First-principles data

[RPBE//r2SCAN+rVV10] NiF2(110) slab, reaction Ni(PMe3)2* + 2 F* → Ni vacancy + NiF2(PMe3)2(g) at a top Ni atom (originally bonded to 5 F), simulation cell with a 1.20 nm² cross-section parallel to the surface (remark: not checked against measurements): etch product desorption energy = 0.92 eV
[ωB97M-V//r2SCAN+rVV10] rutile-structured SnO2(110) after surface fluorination to 9.3 F/nm², reaction Sn(HCOO)3* + F* → Sn vacancy + SnF(HCOO)3(g) at a top Sn atom (originally bonded to 5 O and 1 F), simulation cell with a 1.29 nm² cross-section parallel to the surface (remark: not checked against measurements; a state may be metastable; sensitive to the slab's thickness): etch product desorption energy = 4.42 eV
[r2SCAN+rVV10] β-ZrF4(100) plus one ZrF4 formula unit, reaction Zr(OCH3)4* → Zr(OCH3)4(g) at the added Zr atom (originally bonded to 6 F), simulation cell with a 1.54 nm² cross-section parallel to the surface (remark: not checked against measurements): etch product desorption energy = 3.43 eV
[r2SCAN+rVV10] In2O3(111) (bixbyite, Ia-3, fluorinated surface, 3.4 F/nm²), reaction In(PEt3)* + 3 F* → In vacancy + InF3(PEt3)(g) at a top In atom (originally bonded to 3 O and 3 F), simulation cell with a 1.78 nm² cross-section parallel to the surface (remark: not checked against measurements; a state may be metastable): etch product desorption energy = 6.05 eV